Calculations on zinc telluride (ZnTe) with MACE-MPA-0 (machine-learned potential) yield a formation energy of -0.5 eV per atom. As measured, it has a formation enthalpy of -30 kcal/mol (298 K).

Calculations on Al2Ga5InP6Sb2 (Pm) with AM05 yield a formation energy of -0.3 eV per atom.

With DFT-PBEsol, we obtain for Pb2AuCu3Zr3 (P-62m) a formation energy of -0.2 eV per atom.

With revPBE, we obtain for NiCo3B2 (Fmm2) (remark: doubtful: it includes the strain energy of another functional's geometry) a formation energy of -0.2 eV per atom.